Simulation summary

TaNb2WS8 in Imm2 by LDA => DOS near E_F (about ±0.4 eV) 0.572 states/eV per atom
Sr2MgGa3Al4 in C222, Si substituting for Ga (5-fold site), 1 in 9 by r2SCAN => DOS near E_F (about ±0.4 eV) 0.250 states/eV per atom
ScGe in Pnma, Pb substituting for Ge, 6.25% Pb by PBEsol => DOS near E_F (about ±0.4 eV) 0.508 states/eV per atom
Y3IrPd2Al3 in P31m, neutral Al-on-Y antisite, 27-atom cell by SCAN+rVV10 => DOS near E_F (about ±0.4 eV) 0.627 states/eV per atom
NbVSb4 in Cm, tungsten at the niobium position (W_Nb), 1 in 6 by HSE06 => DOS near E_F (about ±0.4 eV) 0.223 states/eV per atom
La3GeSe2 in Immm by r2SCAN+SOC => DOS near E_F (about ±0.4 eV) 0.351 states/eV per atom
Hf2TlC MAX phase, tin at the thallium position (Sn_Tl), 1 in 8 by PBEsol => DOS near E_F (about ±0.4 eV) 0.249 states/eV per atom
YPdGe2 in C2/m, gold at the palladium position (Au_Pd), 1 in 8 by r2SCAN (remark: doubtful: the cells may differ in a second way, such as a distortion that only some of them made, so their differences needn't come from the stated change) => DOS near E_F (about ±0.4 eV) 0.309 states/eV per atom
LaScAl4 in F-43m by MS-B86bl => DOS near E_F (about ±0.4 eV) 0.596 states/eV per atom
Zr3Ge2 in P4/mbm by r2SCAN+D3(BJ) => DOS near E_F (about ±0.4 eV) 0.670 states/eV per atom
Mg2NiCu in Fm-3m, gold at the copper position (Au_Cu), 1 in 8 by optB88-vdW => DOS near E_F (about ±0.4 eV) 0.432 states/eV per atom
SnSi6C2Ge5 in P1, P substituting for Ge (site 1 of 5), 1 in 10 by PBEsol => DOS near E_F (about ±0.4 eV) 0.167 states/eV per atom
Fe5Co3B4 in Amm2, manganese at the iron position (Mn_Fe) (next to 4 B, 5 Co and 6 Fe), 1 in 15 by N12 => DOS near E_F (about ±0.4 eV) 0.924 states/eV per atom, spin polarization near the Fermi level -21.95 %, total magnetic moment per cell 31.62 Bohr magnetons, largest local spin magnetic moment μ_spin 1.761 Bohr magnetons
Fe2Co3PtNi2 in Cmmm by r2SCAN => DOS near E_F (about ±0.4 eV) 0.635 states/eV per atom, spin polarization near the Fermi level -56.48 %, Hill shear modulus 84.88 GPa, aggregate Young's modulus Y (VRH) 223.7 GPa, largest local spin magnetic moment μ_spin 3.120 Bohr magnetons, Hill-averaged Poisson ratio 0.318
BaMgZn2Al2 in P-3m1, In substituting for Zn, 1 in 8 by r2SCAN+SOC => DOS near E_F (about ±0.4 eV) 0.439 states/eV per atom
Zr6AgZn in Pm-3 by PBEsol => DOS near E_F (about ±0.4 eV) 1.036 states/eV per atom
B2 WMo in Pm-3m by r2SCAN => DOS near E_F (about ±0.4 eV) 0.484 states/eV per atom
Ti2TaNbC4 in R-3m, neutral Ta vacancy, 32-atom cell by BEEF-vdW => DOS near E_F (about ±0.4 eV) 0.281 states/eV per atom
MnGa6 in Cmcm by r2SCAN => DOS near E_F (about ±0.4 eV) 0.277 states/eV per atom
Ru5Co2 in R-3m, nickel at the ruthenium position (Ni_Ru) (site 3 of 3), 20% Ni by r2SCAN => DOS near E_F (about ±0.4 eV) 1.117 states/eV per atom, spin polarization near the Fermi level -19.28 %, total magnetic moment per cell 5.231 Bohr magnetons, largest local spin magnetic moment μ_spin 1.930 Bohr magnetons
Zr2Nb2C3 in R-3m, neutral vacancy on the zirconium sublattice (V_Zr), 28-atom cell by vdW-DF3-opt2 => DOS near E_F (about ±0.4 eV) 0.500 states/eV per atom
HfVS4 in P-3m1, neutral vanadium antisite on the hafnium site, 36-atom cell by LDA => DOS near E_F (about ±0.4 eV) 0.549 states/eV per atom, spin polarization near the Fermi level 74.85 %, total magnetic moment per cell 7.233 Bohr magnetons, largest local spin magnetic moment μ_spin 1.128 Bohr magnetons
CaLa2Ag2Al7 in R3m by optB88-vdW => DOS near E_F (about ±0.4 eV) 0.440 states/eV per atom
PtNi3CuAl3 in P4mm, Co substituting for Pt, 1 in 4 by r2SCAN => DOS near E_F (about ±0.4 eV) 0.445 states/eV per atom